Computed values

r2SCAN+rVV10 gives the reaction HfCp2Cl2 → C10H9Cl2Hf* + H* (by C-H scission; HfCp2Cl2 = dichlorobis(cyclopentadienyl)hafnium) at a full inhibitor layer of butanethiol (bound by BuSH → C4H9S* + ½ H2; 5.7 per nm²), less one molecule per cell, on clean Ru(0001) surface (1.57 nm² periodic slab model) (remark: an unconfirmed saddle) a Bader net atomic charge of the reacting Ru at the saddle point of 0.10 e, a Bader net atomic charge of the reacting C at the saddle point of -0.19 e and a Bader net atomic charge of the reacting H at the saddle point of -0.01 e.
r2SCAN+rVV10 gives the reaction O-Ru(C5H5)(CO)2* + H2O → O-Ru(OH)(CO)2* + CpH (co-reactant's ligand exchange; following O-H* + RuCpEt(CO)2 → O-Ru(C5H5)(CO)2* + C2H6; the grafted Ru is bonded to one O of the surface) on α-cristobalite SiO₂(101) with 4.9 Q3 silanols (single Si-OH) per nm² (1.63 nm² simulation cell) a Bader net atomic charge on the reacting Ru atom, transition state of 1.23 e, a Bader net atomic charge on the reacting O atom, transition state of -1.14 e and a Bader net atomic charge on the reacting H atom, transition state of 0.40 e.